Simulation summary

compound  system  method  remark  quadrupole coupling C_Q of ²H [MHz]  field-gradient asymmetry η
InGaZnO$_{4}$ in the amorphous phase  H atom (neighbours In at 1.89 Å (which has 5 O), In at 1.90 Å (5 O); nearest O at 2.68 and 2.73 Å) at interstitial H (charge -1; as H on metal; nearest metals In at 1.9 Å, In at 1.9 Å, Ga at 2.8 Å, Ga at 2.8 Å and Zn at 3.2 Å)  LAK on r2SCAN geometries  such values missed their lab check, which had only other elements; a learned potential made the glass; usually not the lowest form at this charge; includes a lasting rearrangement of the glass  0.071  0.15
amorphous indium-gallium oxide (3:1 In:Ga)  H atom (neighbours Ga at 1.65 Å (which has 3 O), In at 1.93 Å (4 O); nearest O at 2.46 and 2.48 Å) at an O vacancy holding one H (charge -1; as H on metal; the missing O was bonded to 2 In and 1 Ga; nearest metals In at 2.0 Å, In at 2.0 Å, In at 3.4 Å, In at 3.4 Å and In at 3.5 Å)  HSE06 on r2SCAN geometries  such values missed their lab check, which had only other elements; a learned potential made the glass; metals trap two of the electrons, and in HSE06 such forms are almost never as stable as charge +1  0.082  0.13
a-In–Ga–Zn–O with cation ratio In:Ga:Zn = 1:1:2  H atom (neighbours Zn at 1.67 Å (which has 3 O), Zn at 1.70 Å (4 O); nearest O at 2.74 and 2.75 Å) at an O vacancy holding one H (charge +1; as H on metal; the missing O was bonded to 1 In and 2 Zn; nearest metals Zn at 1.8 Å, Zn at 1.9 Å, In at 2.8 Å, Zn at 2.8 Å and Zn at 3.3 Å)  DFT (r2SCAN)  such values missed their lab check, which had only other elements; a learned potential made the glass; the sign means little, as η is near 1  -0.041  0.93
In$_{2}$O$_{3}$ in the amorphous phase  H atom (neighbours In at 1.85 Å (which has 5 O), In at 1.89 Å (4 O); nearest O at 2.66 and 2.80 Å) at an O vacancy holding one H (charge +1; as H on metal; the missing O was bonded to 3 In; nearest metals In at 1.6 Å, In at 2.2 Å, In at 2.4 Å, In at 3.1 Å and In at 3.8 Å)  DFT (r2SCAN)  such values missed their lab check, which had only other elements; a learned potential made the glass; includes a lasting rearrangement of the glass  0.063  0.33
amorphous In-Ga-Zn oxide (In:Ga:Zn = 4:2:3)  H atom (of a hydroxyl; nearest O at 0.989 and 1.78 Å; its O has Zn at 1.98 Å (which has 4 O), Zn at 2.05 Å (4 O), Zn at 2.06 Å (4 O)) at interstitial H (charge +1; as a hydroxyl; nearest metals Zn at 2.3 Å, Zn at 2.4 Å, Zn at 2.8 Å, In at 2.9 Å and Zn at 2.9 Å)  HSE06 on r2SCAN geometries  such values missed their lab check, which had only other elements; a learned potential made the glass  0.222  0.05
a-In–Ga–Zn–O with cation ratio In:Ga:Zn = 1:3:6  H atom (neighbours Ga at 1.65 Å (which has 3 O), Zn at 1.94 Å (3 O); nearest O at 2.65 and 2.81 Å) at an O vacancy holding one H (charge +1; as H on metal; the missing O was bonded to 2 Ga and 2 Zn; nearest metals Ga at 1.9 Å, Zn at 2.1 Å, Zn at 2.5 Å, Ga at 3.0 Å and Zn at 3.1 Å)  HSE06 on r2SCAN geometries  such values missed their lab check, which had only other elements; a learned potential made the glass  0.048  0.59
a-In–Ga–Zn–O with cation ratio In:Ga:Zn = 2:1:1  H atom (of a hydroxyl; nearest O at 1.060 and 1.36 Å; its O has Zn at 1.94 Å (which has 4 O), Zn at 2.10 Å (5 O), In at 2.21 Å (5 O)) at interstitial H (charge -1; as a hydroxyl; nearest metals Zn at 2.1 Å, Zn at 2.3 Å, Ga at 2.3 Å, In at 2.7 Å and In at 3.0 Å)  DFT (r2SCAN)  such values missed their lab check, which had only other elements; a learned potential made the glass; it may ionize in a larger cell; metals trap two of the electrons, and in HSE06 such forms are almost never as stable as charge +1  0.095  0.16
amorphous indium-gallium oxide (1:2 In:Ga)  H atom (neighbours Ga at 1.55 Å (which has 4 O); nearest O at 2.35 and 2.65 Å) at interstitial H (charge -1; as H on metal; nearest metals Ga at 1.5 Å, Ga at 2.2 Å, Ga at 2.8 Å, Ga at 3.1 Å and Ga at 3.7 Å)  LAK on r2SCAN geometries  such values missed their lab check, which had only other elements; a learned potential made the glass; usually not the lowest form at this charge; includes a lasting rearrangement of the glass  0.092  0.05
amorphous In-Ga oxide (In:Ga = 1:1)  H atom (of a hydroxyl; nearest O at 0.985 and 1.85 Å; its O has In at 2.13 Å (which has 6 O), In at 2.16 Å (5 O), Ga at 2.28 Å (6 O)) at interstitial H (charge +1; as a hydroxyl; nearest metals In at 2.6 Å, Ga at 2.8 Å, In at 2.8 Å, Ga at 3.0 Å and Ga at 3.0 Å)  HSE06 on r2SCAN geometries  such values missed their lab check, which had only other elements; a learned potential made the glass  0.232  0.03
a-In–Ga–Zn–O with cation ratio In:Ga:Zn = 1:3:2  H atom (neighbours In at 1.82 Å (which has 4 O); nearest O at 2.70 and 2.73 Å) at interstitial H (charge -1; as H on metal; nearest metals In at 1.8 Å, Ga at 2.7 Å, Ga at 2.7 Å, Zn at 2.8 Å and Zn at 2.9 Å)  LAK on r2SCAN geometries  such values missed their lab check, which had only other elements; a learned potential made the glass; usually not the lowest form at this charge  0.047  0.00
a-In–Ga–Zn–O with cation ratio In:Ga:Zn = 10:1:1  H atom (neighbours In at 1.84 Å (which has 5 O), In at 2.12 Å (5 O); nearest O at 2.61 and 2.63 Å) at interstitial H (charge -1; as H on metal; nearest metals In at 1.8 Å, In at 2.1 Å, In at 2.8 Å, In at 2.8 Å and In at 2.8 Å)  LAK on r2SCAN geometries  such values missed their lab check, which had only other elements; a learned potential made the glass; usually not the lowest form at this charge  0.040  0.58
amorphous gallium-zinc oxide (2:1 Ga:Zn)  H atom (neighbours Zn at 1.75 Å (which has 3 O), Ga at 1.76 Å (3 O); nearest O at 2.45 and 2.50 Å) at an O vacancy holding one H (charge -1; as H on metal; the missing O was bonded to 2 Ga and 2 Zn; nearest metals Ga at 1.1 Å, Ga at 1.7 Å, Zn at 2.5 Å, Ga at 3.2 Å and Zn at 3.4 Å)  LAK on r2SCAN geometries  such values missed their lab check, which had only other elements; a learned potential made the glass; metals trap two of the electrons, and in HSE06 such forms are almost never as stable as charge +1; includes a lasting rearrangement of the glass  0.051  0.58
a-In–Ga–Zn–O with cation ratio In:Ga:Zn = 2:2:1  H atom (of a hydroxyl; nearest O at 0.977 and 1.77 Å; its O has Zn at 1.99 Å (which has 4 O), Ga at 2.05 Å (5 O), In at 2.24 Å (4 O)) at interstitial H (charge -1; as a hydroxyl; nearest metals Ga at 2.3 Å, In at 2.4 Å, In at 2.4 Å, Zn at 2.5 Å and Ga at 2.5 Å)  LAK on r2SCAN geometries  such values missed their lab check, which had only other elements; a learned potential made the glass; it may ionize in a larger cell; metals trap two of the electrons, and in HSE06 such forms are almost never as stable as charge +1  0.236  0.05
amorphous gallium-zinc oxide (1:2 Ga:Zn)  H atom (neighbours Zn at 1.65 Å (which has 3 O), Zn at 1.66 Å (4 O), Ga at 2.18 Å (3 O); nearest O at 2.54 and 2.58 Å) at an O vacancy holding one H (charge -1; as H on metal; the missing O was bonded to 2 Ga and 1 Zn; nearest metals Ga at 1.6 Å, Ga at 1.7 Å, Zn at 2.1 Å, Zn at 2.6 Å and Zn at 3.5 Å)  LAK on r2SCAN geometries  such values missed their lab check, which had only other elements; a learned potential made the glass; metals trap two of the electrons, and in HSE06 such forms are almost never as stable as charge +1  -0.053  0.75
a-In–Ga–Zn–O with cation ratio In:Ga:Zn = 3:1:1  H atom (neighbours Ga at 1.74 Å (which has 4 O), In at 1.91 Å (5 O); nearest O at 2.52 and 2.55 Å) at an O vacancy holding one H (charge +1; as H on metal; the missing O was bonded to 2 In and 1 Ga; nearest metals Ga at 1.6 Å, In at 2.2 Å, In at 2.6 Å, In at 3.2 Å and In at 3.6 Å)  LAK on r2SCAN geometries  such values missed their lab check, which had only other elements; a learned potential made the glass  0.058  0.39
amorphous indium-gallium oxide (2:1 In:Ga)  H atom (neighbours In at 1.87 Å (which has 5 O), In at 1.99 Å (5 O), In at 2.43 Å (5 O); nearest O at 2.40 and 2.42 Å) at interstitial H (charge -1; as H on metal; nearest metals In at 1.9 Å, In at 2.0 Å, In at 2.4 Å, Ga at 2.7 Å and Ga at 3.2 Å)  HSE06 on r2SCAN geometries  such values missed their lab check, which had only other elements; a learned potential made the glass; usually not the lowest form at this charge  0.045  0.43
a-In–Ga–Zn–O with cation ratio In:Ga:Zn = 3:2:1  H atom (neighbours Ga at 1.56 Å (which has 4 O); nearest O at 2.43 and 2.60 Å) at interstitial H (charge -1; as H on metal; nearest metals Ga at 1.6 Å, In at 2.5 Å, In at 2.7 Å, Ga at 3.2 Å and Ga at 3.3 Å)  LAK on r2SCAN geometries  such values missed their lab check, which had only other elements; a learned potential made the glass; usually not the lowest form at this charge; includes a lasting rearrangement of the glass  0.084  0.10
amorphous In-Ga-Zn oxide (In:Ga:Zn = 4:1:1)  H atom (neighbours Zn at 1.64 Å (which has 3 O), In at 1.95 Å (5 O); nearest O at 2.35 and 2.77 Å) at an O vacancy holding one H (charge -1; as H on metal; the missing O was bonded to 3 In and 1 Zn; nearest metals Ga at 1.7 Å, In at 1.7 Å, In at 2.5 Å, In at 2.9 Å and Zn at 3.2 Å)  DFT (r2SCAN)  such values missed their lab check, which had only other elements; a learned potential made the glass; metals trap two of the electrons, and in HSE06 such forms are almost never as stable as charge +1  0.068  0.18